Formula	Symmetry	System	Theory	Phonon-limited resistivity at 77 K by Ziman's formula [μΩ cm]
TiTaTc2	Fm-3m	spin-orbit: if heavy	the Boltzmann equation for a metal (r2SCAN, scaled by Ziman's formula, with PBEsol's spin-orbit correction)	1.06
SrAuAl3	I4mm	spin-orbit: if heavy	the Boltzmann equation for a metal (r2SCAN, scaled by Ziman's formula, with PBEsol's spin-orbit correction)	1.96
Li₅Pd₄Pt	P6̄m2	spin-orbit: if heavy	the Boltzmann equation for a metal (r2SCAN, scaled by Ziman's formula, with PBEsol's spin-orbit correction)	0.58
Sc2HfB6	R-3m	spin-orbit: if heavy	the Boltzmann equation for a metal (r2SCAN, scaled by Ziman's formula, with PBEsol's spin-orbit correction)	0.35
Ba₈Pd₃Pt₂	C2/m	-	the Boltzmann equation for a metal (r2SCAN, scaled by Ziman's formula, with PBEsol's spin-orbit correction)	11.53
WMoB₄	Pmmn	spin-orbit: if heavy	the Boltzmann equation for a metal (r2SCAN, scaled by Ziman's formula, with PBEsol's spin-orbit correction)	1.17
LiAg₄Au₄	I4/mmm	spin-orbit: if heavy	the Boltzmann equation for a metal (r2SCAN, scaled by Ziman's formula, with PBEsol's spin-orbit correction)	1.14
BiSc₅Se₄	Immm	-	the Boltzmann equation for a metal (r2SCAN, scaled by Ziman's formula, with PBEsol's spin-orbit correction)	18.46